ordered Ga0.125Al0.875N [Cm, No. 8], Si_i defect, an ordered alloy, in the growth that favours it most, with chemical potentials relative to the elements of -1.24 eV for Si; r²SCAN with HSE06 band edges (remark: a lower state may be missing; not checked against measurements); defect formation energy ΔHD,q (q = +1, EF = EV): 7.09 eV; defect formation energy ΔHD,q (q = 0, EF = EV): 10.36 eV; defect formation energy ΔHD,q (q = -1, EF = EV): 14.60 eV; defect formation energy ΔHD,q (q = -2, EF = EV): 19.17 eV
MgO [Fm-3m], Nb on Mg's site, in the growth that favours it most, with chemical potentials relative to the elements of 0 eV for Nb and -1.46 eV for Mg; r²SCAN with HSE06 band edges (remark: not checked against measurements); defect formation energy ΔHD,q (q = +2, EF = EV): -5.44 eV; defect formation energy ΔHD,q (q = +1, EF = EV): -1.76 eV; defect formation energy ΔHD,q (q = 0, EF = EV): 2.90 eV; energy of defect formation with the Fermi level at the gap centre: 1.10 eV
GeSi3 [P-4m2], F on Ge's site, an ordered alloy, in the growth that favours it most, with chemical potentials relative to the elements of -4.24 eV for F and 0 eV for Ge; r²SCAN with HSE06 band edges (remark: not checked against measurements); defect formation energy ΔHD,q (q = +1, EF = EV): 3.63 eV; defect formation energy ΔHD,q (q = 0, EF = EV): 3.93 eV; defect formation energy ΔHD,q (q = -1, EF = EV): 4.76 eV; energy of defect formation with the Fermi level at the gap centre: 3.93 eV
monoclinic Ga2O3, Ga-site vanadium, on the 4i site with 6 O neighbours at a mean 2.00 Å, in the growth that favours it most, with chemical potentials relative to the elements of -2.14 eV for V and -0.69 eV for Ga; r²SCAN with HSE06 band edges (remark: not checked against measurements); defect formation energy ΔHD,q (q = +2, EF = EV): -4.06 eV; defect formation energy ΔHD,q (q = +1, EF = EV): -2.63 eV; defect formation energy ΔHD,q (q = 0, EF = EV): 0.08 eV; defect formation energy ΔHD,q (q = -1, EF = EV): 4.75 eV; energy of defect formation with the Fermi level at the gap centre: -0.53 eV
sinoite (Si2ON2), Pb_Si defect, in the growth that favours it most, with chemical potentials relative to the elements of 0 eV for Pb and -1.69 eV for Si; r²SCAN with HSE06 band edges + a polaron self-interaction correction (remark: not converged with the cell's size; not checked against measurements); defect formation energy ΔHD,q (q = +1, EF = EV): 5.22 eV
YAG (Y3Al5O12), Ga_Y defect, in the growth that favours it most, with chemical potentials relative to the elements of -3.63 eV for Ga and -8.43 eV for Y; r²SCAN with HSE06 band edges + a polaron self-interaction correction (remark: not checked against measurements); defect formation energy ΔHD,q (q = +1, EF = EV): 0.34 eV
4H-SiC [P63mc, No. 186], Sb_C defect, on the 2b site with 4 Si neighbours at a mean 1.88 Å, in the growth that favours it most, with chemical potentials relative to the elements of 0 eV for Sb and -0.59 eV for C; r²SCAN with HSE06 band edges (remark: not converged with the cell's size; not checked against measurements); defect formation energy ΔHD,q (q = +1, EF = EV): 4.89 eV; defect formation energy ΔHD,q (q = 0, EF = EV): 7.92 eV; energy of defect formation with the Fermi level at the gap centre: 6.46 eV
Si2CN4 [Aea2], interstitial F, with chemical potentials relative to the elements of -3.57 eV for F; r²SCAN with HSE06 band edges (remark: a lower state may be missing; the host itself is unstable; the chemical potentials are unsure; not checked against measurements); defect formation energy ΔHD,q (q = +1, EF = EV): 3.26 eV; defect formation energy ΔHD,q (q = -1, EF = EV): 4.20 eV; energy of defect formation with the Fermi level at the gap centre: 1.32 eV
ZnInGaO4 [R3m, No. 160], Rh_Ga defect, in the growth that favours it most, with chemical potentials relative to the elements of -0.73 eV for Rh and -3.76 eV for Ga; r²SCAN with HSE06 band edges (remark: the defect may not keep this charge in a larger cell; not checked against measurements); defect formation energy ΔHD,q (q = -2, EF = EV): 8.41 eV
wurtzite AlN [P63mc], interstitial Si, with the pure elements as reservoirs; HSE (remark: a lower state may be missing; the guest may have taken a host atom's site; not checked against measurements); defect formation energy ΔHD,q (q = +4, EF = EV): -2.40 eV
HfO2 [Pca21], interstitial P, in the growth that favours it most, with chemical potentials relative to the elements of 0 eV for P; r²SCAN with HSE06 band edges (remark: a lower state may be missing; not checked against measurements); defect formation energy ΔHD,q (q = +3, EF = EV): -4.15 eV; defect formation energy ΔHD,q (q = +2, EF = EV): 0.02 eV; defect formation energy ΔHD,q (q = +1, EF = EV): 2.73 eV; defect formation energy ΔHD,q (q = 0, EF = EV): 6.88 eV; defect formation energy ΔHD,q (q = -1, EF = EV): 10.21 eV; defect formation energy ΔHD,q (q = -2, EF = EV): 15.14 eV
ZnO, Cu_i defect, in the growth that favours it most, with chemical potentials relative to the elements of 0 eV for Cu; r²SCAN with HSE06 band edges (remark: a lower state may be missing; not checked against measurements); defect formation energy ΔHD,q (q = +2, EF = EV): 0.01 eV; defect formation energy ΔHD,q (q = +1, EF = EV): 0.51 eV; energy of defect formation with the Fermi level at the gap centre: 1.78 eV
AlAs, Rh_Al defect, in the growth that favours it most, with chemical potentials relative to the elements of -1.3 eV for Rh and -1.03 eV for Al; r²SCAN with HSE06 band edges + a polaron self-interaction correction (remark: not checked against measurements); defect formation energy ΔHD,q (q = +1, EF = EV): 1.95 eV
alpha-quartz GeO2 [P3121, No. 152], As_i defect, in the growth that favours it most, with chemical potentials relative to the elements of 0 eV for As; r²SCAN with HSE06 band edges (remark: a lower state may be missing; an unsure finite-size correction; not checked against measurements); defect formation energy ΔHD,q (q = +5, EF = EV): -5.89 eV; defect formation energy ΔHD,q (q = +4, EF = EV): -5.44 eV; defect formation energy ΔHD,q (q = +3, EF = EV): -5.69 eV; defect formation energy ΔHD,q (q = +2, EF = EV): -2.96 eV
ordered Sc0.125Al0.875N [Cm, No. 8], P_Al defect, an ordered alloy, on the 2a site with 4 N neighbours at a mean 1.91 Å, in the growth that favours it most, with chemical potentials relative to the elements of -0.12 eV for P and -2.17 eV for Al; r²SCAN with HSE06 band edges (remark: the host itself is unstable; the chemical potentials are unsure; an unsure finite-size correction; not checked against measurements); defect formation energy ΔHD,q (q = -3, EF = EV): 17.38 eV; defect formation energy ΔHD,q (q = -4, EF = EV): 22.53 eV
CaF2 [Fm-3m], Mg on Ca's site, in the growth that favours it most, with chemical potentials relative to the elements of 0 eV for Mg and -1.2 eV for Ca; r²SCAN with HSE06 band edges (remark: not checked against measurements); defect formation energy ΔHD,q (q = 0, EF = EV): 0.93 eV; defect formation energy ΔHD,q (q = -1, EF = EV): 10.67 eV; defect formation energy ΔHD,q (q = -2, EF = EV): 19.39 eV; energy of defect formation with the Fermi level at the gap centre: 0.93 eV
1T-HfS2 [P-3m1, No. 164], Zn_i defect, in the growth that favours it most, with chemical potentials relative to the elements of -0.1 eV for Zn; r²SCAN+rVV10 with HSE06 band edges + a hydrogenic model with r²SCAN's band mass (remark: a lower state may be missing; not checked against measurements); defect formation energy ΔHD,q (q = +1, EF = EV): -0.70 eV; defect formation energy ΔHD,q (q = 0, EF = EV): 1.12 eV
ZnTe, O_i defect, in the growth that favours it most, with chemical potentials relative to the elements of -2.27 eV for O; r²SCAN+rVV10 with HSE06 band edges (remark: a lower state may be missing; not checked against measurements); defect formation energy ΔHD,q (q = 0, EF = EV): 1.88 eV; defect formation energy ΔHD,q (q = -2, EF = EV): 4.33 eV; energy of defect formation with the Fermi level at the gap centre: 1.88 eV
ordered InAs0.25P0.75 [P-43m, No. 215], Ru_i defect, an ordered alloy, in the growth that favours it most, with chemical potentials relative to the elements of -0.78 eV for Ru; r²SCAN+rVV10 with HSE06 band edges (remark: a lower state may be missing; not checked against measurements); defect formation energy ΔHD,q (q = +2, EF = EV): 2.80 eV; defect formation energy ΔHD,q (q = +1, EF = EV): 3.10 eV; defect formation energy ΔHD,q (q = 0, EF = EV): 3.78 eV; defect formation energy ΔHD,q (q = -1, EF = EV): 5.23 eV; defect formation energy ΔHD,q (q = -2, EF = EV): 6.83 eV; energy of defect formation with the Fermi level at the gap centre: 3.67 eV
As2Se3 [C2/m, No. 12], W_As defect, on the 4i site with 6 Se neighbours at a mean 2.68 Å, in the growth that favours it most, with chemical potentials relative to the elements of -1.43 eV for W and 0 eV for As; r²SCAN+rVV10 with HSE06 band edges (remark: not checked against measurements); defect formation energy ΔHD,q (q = -3, EF = EV): 4.35 eV; defect formation energy ΔHD,q (q = -4, EF = EV): 5.34 eV; energy of defect formation with the Fermi level at the gap centre: 1.53 eV
h-BN, Bi_B defect, in the growth that favours it most, with chemical potentials relative to the elements of 0 eV for Bi and -1.77 eV for B; r²SCAN+rVV10 with HSE06 band edges (remark: not converged with the cell's size; not checked against measurements); defect formation energy ΔHD,q (q = +1, EF = EV): 5.29 eV; defect formation energy ΔHD,q (q = 0, EF = EV): 5.76 eV; defect formation energy ΔHD,q (q = -1, EF = EV): 10.54 eV; defect formation energy ΔHD,q (q = -2, EF = EV): 15.27 eV; energy of defect formation with the Fermi level at the gap centre: 5.76 eV
InP, Ni_i defect, in the growth that favours it most, with chemical potentials relative to the elements of -0.51 eV for Ni; r²SCAN+rVV10 with HSE06 band edges (remark: a lower state may be missing; the defect may not keep this charge in a larger cell; not checked against measurements); defect formation energy ΔHD,q (q = +3, EF = EV): 1.76 eV
2H-MoS2, Ti_Mo defect, with the pure elements as reservoirs; HSE (remark: not converged with the cell's size; a hybrid suits this metal reservoir poorly; not checked against measurements); defect formation energy ΔHD,q (q = 0, EF = EV): -0.41 eV
ZrSiO4 [I41/amd, No. 141], Ar_i defect, in the growth that favours it most, with chemical potentials relative to the elements of 0 eV for Ar; r²SCAN with HSE06 band edges (remark: a lower state may be missing; not checked against measurements); defect formation energy ΔHD,q (q = +1, EF = EV): 6.24 eV; defect formation energy ΔHD,q (q = 0, EF = EV): 7.51 eV; energy of defect formation with the Fermi level at the gap centre: 7.51 eV